First-principles data

Sn0.68In0.32O1.84 glass was studied in r2SCAN+rVV10 (remark: a learned potential made the glass; this method failed its lab check; its conductivities tend to be low), where its Allen–Feldman (AF) thermal conductivity at room temperature equals 0.804 W/m-K and its heat diffusivity at room temperature equals 0.326 mm²/s.
amorphous Sb35Ge7S50Se8 was studied in r2SCAN+rVV10 (remark: a learned potential made the glass; this method failed its lab check; its conductivities tend to be low), where its Allen–Feldman (AF) thermal conductivity at room temperature equals 0.176 W/m-K and its heat diffusivity at room temperature equals 0.131 mm²/s.
Within r2SCAN+rVV10, In0.47Ga0.3Sn0.23O1.615 glass (remark: a learned potential made the glass; this method failed its lab check; its conductivities tend to be low) is found to have an Allen–Feldman (AF) thermal conductivity at room temperature of 0.808 W/m-K and a heat diffusivity at room temperature of 0.322 mm²/s.
Within r2SCAN+rVV10, Ge35S31Sb21Te13 glass (remark: a learned potential made the glass; this method failed its lab check; its conductivities tend to be low) is found to have an Allen–Feldman (AF) thermal conductivity at room temperature of 0.177 W/m-K and a heat diffusivity at room temperature of 0.126 mm²/s.
C72Si28 glass (ρ = 2.176 g/cm³) was studied in r2SCAN+rVV10 (remark: a learned potential made the glass; this method failed its lab check; its conductivities tend to be low), where its Allen–Feldman (AF) thermal conductivity at room temperature equals 1.01 W/m-K and its heat diffusivity at room temperature equals 0.598 mm²/s.
Within r2SCAN+rVV10, Al2O3-HfO2-Lu2O3 glass (molar ratio 63.8:27.6:8.6) (remark: a learned potential made the glass; this method failed its lab check; its conductivities tend to be low) is found to have an Allen–Feldman (AF) thermal conductivity at room temperature of 1.03 W/m-K and a heat diffusivity at room temperature of 0.420 mm²/s.
Within r2SCAN+rVV10, La2O3-doped SiO2 glass (12.4 mol% La2O3) (remark: a learned potential made the glass; this method failed its lab check; its conductivities tend to be low) is found to have an Allen–Feldman (AF) thermal conductivity at room temperature of 0.698 W/m-K and a heat diffusivity at room temperature of 0.381 mm²/s.
amorphous Ge41As21Te22Se16 was studied in r2SCAN+rVV10 (remark: a learned potential made the glass; this method failed its lab check; its conductivities tend to be low), where its Allen–Feldman (AF) thermal conductivity at room temperature equals 0.175 W/m-K and its heat diffusivity at room temperature equals 0.124 mm²/s.
C glass (ρ = 2.3 g/cm³) was studied in r2SCAN+rVV10 (remark: a learned potential made the glass; this method failed its lab check; its conductivities tend to be low), where its Allen–Feldman (AF) thermal conductivity at room temperature equals 1.95 W/m-K and its heat diffusivity at room temperature equals 1.11 mm²/s.
Within r2SCAN+rVV10, La0.73Hf0.27O1.49N0.1 glass (remark: a learned potential made the glass; this method failed its lab check; its conductivities tend to be low) is found to have an Allen–Feldman (AF) thermal conductivity at room temperature of 0.741 W/m-K and a heat diffusivity at room temperature of 0.344 mm²/s.
Within r2SCAN+rVV10, amorphous Ge28Sb19Te28Se25 (remark: a learned potential made the glass; this method failed its lab check; its conductivities tend to be low) is found to have an Allen–Feldman (AF) thermal conductivity at room temperature of 0.162 W/m-K and a heat diffusivity at room temperature of 0.124 mm²/s.
Al2O3-ZrO2-Nb2O5 glass (molar ratio 46.2:48.5:5.3) was studied in r2SCAN+rVV10 (remark: a learned potential made the glass; this method failed its lab check; its conductivities tend to be low), where its Allen–Feldman (AF) thermal conductivity at room temperature equals 1.14 W/m-K and its heat diffusivity at room temperature equals 0.458 mm²/s.